When the step CoO(L)* → Co(L)* + O* on Co(0001) (L = N,N'-dimethylacetamidinate) (Me-amd: N,N'-dimethylacetamidinate) is calculated with rev-vdW-DF2, the Co-O bond length in the transition state (breaking bond) is 2.51 Å, the TS imaginary mode frequency with a frozen slab (absolute value) is 119 cm-1, the Q_ads^TS (Bader, net) is -1.35 e and the E_ZPE(TS) − E_ZPE(IS) is -0.05 eV. We ran rev-vdW-DF2 on the reaction Co(acac)3* + H* → Co(acac)2* + Hacac* on Al/Co-terminated CoAl(110) (Hacac: acetylacetone (enol), acac: acetylacetonate) (remark: DFT didn't follow the whole path) and found that its Co-O bond length in the transition state (breaking bond) is 2.22 Å, its O···H distance in the TS geometry (bond making) is 1.28 Å, its TS imaginary mode frequency with a frozen slab (absolute value) is 1259 cm-1, its Q_ads^TS (Bader, net) is -2.27 e and its E_ZPE(TS) − E_ZPE(IS) is -0.05 eV. We ran rev-vdW-DF2 on the reaction Co(CH3C(O)CHC(CH2)O)(acac)* → Co(acac)* + CH3C(O)CHC(CH2)O* on Si-terminated CoSi2(111) (acac: acetylacetonate) (remark: the barrier may be too low, as DFT didn't follow the whole path; the barrier may be far too high, as the path may not begin at the reactant's lowest pose) and found that its Co-O bond length in the transition state (breaking bond) is 2.41 Å, its TS imaginary mode frequency with a frozen slab (absolute value) is 35 cm-1, its Q_ads^TS (Bader, net) is -1.97 e and its E_ZPE(TS) − E_ZPE(IS) is -0.02 eV.